Simulation summary

[r2SCAN + SOC] SrGaF5 (C2/c), hole carriers (remark: The holes are so heavy that they may hop rather than move in bands, which the calculation assumes): maximum power factor divided by relaxation time at 300 K = 8.2 ×10¹⁰ W/(m K² s), maximum power factor divided by relaxation time at 600 K = 8.9 ×10¹⁰ W/(m K² s), maximum power factor divided by relaxation time at 900 K = 8.7 ×10¹⁰ W/(m K² s)
[PBEsol + SOC] Zr5CuBi3 (P6_3/mcm): ħω_p,a = 1.8 eV, plasma energy along the c axis = 3.9 eV
[r2SCAN+rVV10] SrCa2As2 (P-3m1), T = 600 K: lattice thermal conductivity along the a axis = 1.7 W/mK, phonon thermal conductivity along b = 1.7 W/mK, lattice thermal conductivity along the c axis = 1.9 W/mK
[r2SCAN+rVV10] LaY2ScSe6 (R3), at 300 K: cubic-to-harmonic force ratio in percent at classical thermal displacements = 20, four-phonon scattering as a percentage of all scattering of heat-carrying phonons = 9, percentage contribution of tunneling to thermal conductivity = 12
[r2SCAN] Li3Gd(BO3)2 (P2_1/c), T = 600 K: phonon frequency below which 50% of the heat is carried = 50 cm^-1, phonon frequency below which 90% of the heat is carried = 139 cm^-1
[r2SCAN] Sc6WO12 (R-3), at 600 K: phonon frequency below which 50% of the heat is carried = 66 cm^-1, phonon frequency below which 90% of the heat is carried = 272 cm^-1
[r2SCAN] Sr2TiO4 (P2_1/c): static εr = 12; vs expt.: Sr2TiO4 (Ruddlesden-Popper): static permittivity = 37.4 (at microwave frequency)
[r2SCAN + SOC] Ca2AsI (R-3m): number density of carriers of each sign without doping at 900 K = 3.4e+15 cm⁻³
[r2SCAN + SOC] BaMg4Si3 (P4/mmm), n-type carriers (remark: The undoped crystal's own electrons and holes change the coefficient by 10 μV/K or more up to 10²⁰ per cm³ at 300 K, up to 10²⁰ at 600 K and up to 10²⁰ at 900 K, and the second set's often at heavier doping and lower temperature too. Those values, of which some even have their sign reversed, hang on the overlap, and on giving electrons and holes the same relaxation time. r2SCAN can close a real gap. HSE06 gives these bands no gap): Seebeck coefficient at 600 K and a carrier concentration of 1e+18 cm⁻³ = 41 uV/K, Seebeck coefficient at 600 K and a carrier concentration of 1e+19 cm⁻³ = 40 uV/K, Seebeck coefficient at 600 K and a carrier concentration of 1e+20 cm⁻³ = 27 uV/K, Seebeck coefficient at 600 K and a carrier concentration of 1e+21 cm⁻³ = -39 uV/K
[r2SCAN] K2SbF5 (Cmcm): wavenumber ν̃ of the most intense IR line = 365 cm^-1, integrated IR intensity (strongest peak) = 476 km/mol, summed IR intensity ΣI_IR = 1793 km/mol, maximum polar-mode LO frequency ωLO = 571 cm^-1
[r2SCAN] La6ZnGe2S14 (P3) (remark: signs depend on the cell's orientation): SHG coefficient d33 = 5.36 pm/V, SHG coefficient d31 = -4.37 pm/V, SHG coefficient d22 = 1.48 pm/V, SHG coefficient d11 = -0.41 pm/V
[r2SCAN+rVV10] PdTi2S6 (P-1), T = 600 K: cubic-to-harmonic force ratio in percent at classical thermal displacements = 24, four-phonon scattering as a percentage of all scattering of heat-carrying phonons = 13, percentage contribution of tunneling to thermal conductivity = 7